First-principles data

r2SCAN run on Ta-W-Mo-Al compound Ta2WMoAl12 [Pmmm], +4.5% shear strain between [001] and [010] (remark: doubtful) finished: N(E) within ~0.4 eV of E_F = 0.351 states/eV per atom
PBE run on Ta2TiC3 [Immm], -0.5% biaxial strain in the (010) plane finished: mean atomic volume = 10.8 A^3/atom
GFN1-xTB (tight binding) run on rock-salt titanium monocarbide [Fm-3m], -0.75% biaxial strain in the (001) plane finished: total energy per atom referenced to zero strain = 1.728 meV/atom, average in-plane normal stress (+ tensile, − compressive) = -3.914 GPa
PBEsol run on indium gallium aluminum arsenide InGa2Al2As5 [I-4m2], +1% biaxial strain in the (001) plane finished: directionally averaged hole effective mass (harmonic mean) = 0.106 mₑ, total energy per atom referenced to zero strain = 1.335 meV/atom, average in-plane normal stress (+ tensile, − compressive) = 0.948 GPa